Simulation summary

According to r2SCAN meta-GGA, Cu3Au-type Pt3Cd (-1.6% biaxial strain in the (001) plane) has a crystal density of 18.23 g/cm3, a ⟨dNN⟩ of 2.786 angstrom, a minimum first-shell distance around Pt of 2.786 angstrom, a distance from Pt to its farthest first-shell neighbor of 2.841 angstrom and a strain perpendicular to the (001) plane of 2.257 %.